Computed values

[Boltzmann equation in r2SCAN+U] Ag2Zn2Fe(PO4)3 (space group Cc), temperature: 300 (remark: without scattering by spins): κ_l,avg at T = 300 K from r²SCAN+U = 1.10 W/(m K), lattice thermal conductivity along the least conductive direction at 300 K (BTE, r2SCAN+U) = 0.90 W/(m K), κ_lat anisotropy ratio (max/min) at 300 K from BTE calculations using r2SCAN with a Hubbard U correction = 1.35
[Boltzmann equation in r2SCAN+U] VMg4O5 (space group #166), temperature: 300 (remark: without scattering by spins): κ_l,avg at T = 300 K from r²SCAN+U = 26.5 W/(m K), lattice thermal conductivity along the least conductive direction at 300 K (BTE, r2SCAN+U) = 17.61 W/(m K), κ_lat anisotropy ratio (max/min) at 300 K from BTE calculations using r2SCAN with a Hubbard U correction = 1.75
[Boltzmann equation in r2SCAN+U] VO (space group #59), temperature: 300 (remark: without scattering by spins): κ_l,avg at T = 300 K from r²SCAN+U = 59.8 W/(m K), lattice thermal conductivity along the least conductive direction at 300 K (BTE, r2SCAN+U) = 51.81 W/(m K), κ_lat anisotropy ratio (max/min) at 300 K from BTE calculations using r2SCAN with a Hubbard U correction = 1.35
[Boltzmann equation in r2SCAN+U] NiZnO2 (space group #123), temperature: 300 (remark: without scattering by spins): κ_l,avg at T = 300 K from r²SCAN+U = 19.8 W/(m K), lattice thermal conductivity along the least conductive direction at 300 K (BTE, r2SCAN+U) = 18.56 W/(m K), κ_lat anisotropy ratio (max/min) at 300 K from BTE calculations using r2SCAN with a Hubbard U correction = 1.10
[Boltzmann equation in r2SCAN+U] NiMg4O5 (space group #164), temperature: 300 (remark: without scattering by spins): κ_l,avg at T = 300 K from r²SCAN+U = 22.2 W/(m K)
[Boltzmann equation in r2SCAN+U] FeF4 (space group #167), temperature: 300 (remark: without scattering by spins): κ_l,avg at T = 300 K from r²SCAN+U = 2.23 W/(m K), lattice thermal conductivity along the least conductive direction at 300 K (BTE, r2SCAN+U) = 1.92 W/(m K), κ_lat anisotropy ratio (max/min) at 300 K from BTE calculations using r2SCAN with a Hubbard U correction = 1.48
[Boltzmann equation in r2SCAN+U] alpha-V2CoO6 (space group #12), temperature: 300 (remark: without scattering by spins): κ_l,avg at T = 300 K from r²SCAN+U = 4.82 W/(m K), lattice thermal conductivity along the least conductive direction at 300 K (BTE, r2SCAN+U) = 2.70 W/(m K), κ_lat anisotropy ratio (max/min) at 300 K from BTE calculations using r2SCAN with a Hubbard U correction = 2.65
[Boltzmann equation in r2SCAN+U] TiGe2O6 (space group P42/mnm), temperature: 300: κ_l,avg at T = 300 K from r²SCAN+U = 19.6 W/(m K), lattice thermal conductivity along the least conductive direction at 300 K (BTE, r2SCAN+U) = 17.84 W/(m K), κ_lat anisotropy ratio (max/min) at 300 K from BTE calculations using r2SCAN with a Hubbard U correction = 1.29, r2SCAN+U BTE mode-averaged phonon linewidth normalized by frequency at 300 K = 1.49 %, wave-like tunneling fraction of the lattice thermal conductivity at 300 K from the Boltzmann transport equation with r2SCAN+U = 3.59 %
[Boltzmann equation in r2SCAN+U] BiMn2O5 (space group Pbam), temperature: 300 (remark: without scattering by spins): κ_l,avg at T = 300 K from r²SCAN+U = 5.25 W/(m K), lattice thermal conductivity along the least conductive direction at 300 K (BTE, r2SCAN+U) = 4.43 W/(m K), κ_lat anisotropy ratio (max/min) at 300 K from BTE calculations using r2SCAN with a Hubbard U correction = 1.31
[Boltzmann equation in r2SCAN+U] CrGaTeO6 (space group #102), temperature: 300 (remark: without scattering by spins): κ_l,avg at T = 300 K from r²SCAN+U = 27.6 W/(m K), lattice thermal conductivity along the least conductive direction at 300 K (BTE, r2SCAN+U) = 26.42 W/(m K), κ_lat anisotropy ratio (max/min) at 300 K from BTE calculations using r2SCAN with a Hubbard U correction = 1.13
[Boltzmann equation in r2SCAN+U] CoBe4CuO6 (space group #166), temperature: 300: κ_l,avg at T = 300 K from r²SCAN+U = 122.7 W/(m K), lattice thermal conductivity along the least conductive direction at 300 K (BTE, r2SCAN+U) = 41.02 W/(m K), κ_lat anisotropy ratio (max/min) at 300 K from BTE calculations using r2SCAN with a Hubbard U correction = 3.99, r2SCAN+U BTE mode-averaged phonon linewidth normalized by frequency at 300 K = 0.32 %, wave-like tunneling fraction of the lattice thermal conductivity at 300 K from the Boltzmann transport equation with r2SCAN+U = 0.17 %